Simulation summary

Cs2ThCl8 (C2/m) | r2SCAN+rVV10 | band centre from the valence band top (filled shells, Cl 3p) -1.36 eV
RaGdCuTe3 (Cmcm) | r2SCAN+rVV10 | band centre from the valence band top (filled shells, Te 5s) -10.81 eV | electrons per atom (filled shells, Te 5p) 4.9 | band centre from the valence band top (filled shells, Te 5p) -2.44 eV
In4Se3S (Pmn21) | r2SCAN+rVV10 | band centre from the valence band top (filled shells, S 3p) -2.56 eV
Cu2CdSiSe2S2 (C2) | DFT (r2SCAN) | band centre from the valence band top (filled shells, Se 4p) -3.59 eV | electrons per atom (filled shells, S 3p) 4.9 | band centre from the valence band top (filled shells, S 3p) -4.25 eV